Computed values

Cd2PbS3 (space group P63mc) / r2SCAN / E_form: -0.7 eV per atom
ScBr2I (space group C2/m) / rVV10 (remark: doubtful: it relaxed to a cell whose proportions differ from the given one's by over 8%) / E_form: -1.6 eV per atom
Sc3In2GaN6 (space group Amm2) / SevenNet-l3i5 (machine-learned potential) / E_form: -0.9 eV per atom
Rh2CuGe (space group Fm-3m) / rev-vdW-DF2 / E_form: -0.2 eV per atom
MgAg2SnTe4 (space group P-42m) / r2SCAN / E_form: -0.4 eV per atom
La2IrNi2 (space group Immm) / r2SCAN / E_form: -0.5 eV per atom
TiIrAg2 (space group P4/mmm) / rMS-RPBEl / E_form: -0.1 eV per atom
TaNiRhZn (space group I-4m2) / r2SCAN / E_form: -0.4 eV per atom